Calculated properties

ZrPtSi2 (No. 166) by DFT-PBEsol -> (ρλ)_avg over directions 22.14 10⁻¹⁶ Ω m², ρ0λ within the basal plane 23.74 10⁻¹⁶ Ω m², (ρλ)_c 19.50 10⁻¹⁶ Ω m², Poisson's ratio from the Hill-averaged bulk and shear moduli 0.335, polycrystalline longitudinal sound velocity 5.228 km/s, isotropic aggregate VS 2.607 km/s
ZnFeSe2 (No. 115) by DFT (LDA) (remark: not the ground state; without LO-TO splitting) -> highest optical phonon frequency at Γ 268 cm^-1